Computed values

We ran r²SCAN on S6Sb2Si (No. 15) and found that its formation energy is -0.43 eV/atom.
When ordered In0.5Ga1.5S3 (No. 62) is calculated with r²SCAN+rVV10, the formation energy is -0.81 eV/atom.
We ran r²SCAN on TaFe2Rh (P3m1) and found that its formation energy is -0.11 eV/atom.
When CuPdO2 (P42/mmc) is calculated with r²SCAN+U+rVV10, the formation energy is -0.72 eV/atom.
When Ni3P3S5Sc7 (No. 160) is calculated with r²SCAN, the formation energy is -1.62 eV/atom.
We ran r²SCAN on AgInS2 (No. 160) and found that its formation energy is -0.52 eV/atom.
We ran r²SCAN+U on Cu3O4 (No. 4) and found that its formation energy is -0.62 eV/atom.
When As2Se4V5 (No. 58) is calculated with r²SCAN+rVV10, the formation energy is -0.89 eV/atom.
We ran r²SCAN on Cu2V3W5 (No. 99) and found that its formation energy is 0.09 eV/atom.
We ran r²SCAN+U on CoMnO5Y (No. 55) and found that its formation energy is -2.30 eV/atom.
We ran r²SCAN on In2N4W (No. 82) and found that its formation energy is -0.09 eV/atom.
When oP10-B4Fe is calculated with r²SCAN, the formation energy is -0.09 eV/atom.